Computed values

## AuGaS2 (space group Cc), (010) surface, 12.6 Å film
HSE06 results
calculated smallest direct gap: 2.685 eV